DFT results

Compound  Symmetry  Case  Functional  Remark  Substitution energy E_sub [eV]
Sn2S3Te  P3m1  Bi substituting for Te, 1 in 4  PET-MAD-S 1.6 (machine-learned potential)  doubtful: it includes the strain energy of another functional's geometry  0.3